Calculated properties

Task: estimate the PET-OMAD-S (machine-learned potential) result for Ba2AsI (R-3m).
Answer: elastic modulus C44 15.00 GPa, Voigt-Reuss-Hill Poisson ratio ν_VRH 0.275, longitudinal acoustic velocity (polycrystalline average) 2.878 km s⁻¹, polycrystalline transverse sound velocity 1.604 km s⁻¹ and elastic-constant Debye temperature T_D 154.9 K

Q: What does HSE06 give for Zr3InN (Pmmm)?
A: The calculated band-gap energy is 0.00 eV.

Q: What does PET-OMAD-S (machine-learned potential) give for ScAlN2 (R-3m) (-2.4% uniaxial deformation along [11-20], cell otherwise fixed)?
A: The elastic strain energy is 8.408 meV atom⁻¹ and the tension-positive uniaxial stress is -12.04 GPa.

Q: What does SevenNet-0 (machine-learned potential) give for Nb10PbSi (C2/m)?
A: The Voigt–Reuss–Hill shear modulus is 15.97 GPa, the polycrystalline Young's modulus (Hill) is 46.39 GPa, the Voigt-Reuss-Hill Poisson ratio ν_VRH is 0.453, the longitudinal acoustic velocity (polycrystalline average) is 4.581 km s⁻¹, the polycrystalline transverse sound velocity is 1.346 km s⁻¹ and the elastic-constant Debye temperature T_D is 173.4 K.

Q: What does PET-MAD-S 1.6+D3(BJ) (machine-learned potential) give for Zr2SnS5Te (P1)?
A: The lowest ω_opt(Γ) (< 0 if imaginary) is 58.00 cm^-1.

Q: What does PBEsol give for HfNi6Ge (P-6m2)?
A: The elastic modulus C33 is 347.3 GPa, the elastic modulus C44 is 49.56 GPa, the Voigt-Reuss-Hill Poisson ratio ν_VRH is 0.351, the longitudinal acoustic velocity (polycrystalline average) is 5.265 km s⁻¹, the polycrystalline transverse sound velocity is 2.525 km s⁻¹ and the elastic-constant Debye temperature T_D is 371.9 K.

Task: estimate the PBEsol result for MnFeIrSn (Pmmm).
Answer: density of states within about 0.2 eV of the Fermi energy 0.889 states/eV per atom, average Fermi velocity 2.330 10⁵ m/s, spin polarisation near the Fermi level -36.00 %, Voigt–Reuss–Hill shear modulus 75.04 GPa, polycrystalline Young's modulus (Hill) 196.4 GPa and maximum site-projected spin moment 3.181 μ_B

Task: estimate the WC result for YAu2Si2 (I4/mmm).
Answer: cell volume per atom 18.2 Å^3/atom